## fluorinated monoclinic HfO2(001), with 7.6 bridging F per nm², then modified (added HF: 0.9 per nm²), recoil ejection of OH from the surface, kick along the outward normal to the group OH as a whole, which has 2 O-Hf bonds to the surface and whose O lies 0.96 Å below the highest atom, 1.06 nm² cell at 0 K
r2SCAN results
mean length of its O-Hf bonds to the surface (before the kick): 2.09 Å
O-H bond length within the group (before the kick): 0.97 Å
total Bader charge of the group (before the kick): -0.61 e
Bader charge of the kicked O (before the kick): -1.32 e
mean Bader charge of the Hf bonded to it (before the kick): 2.71 e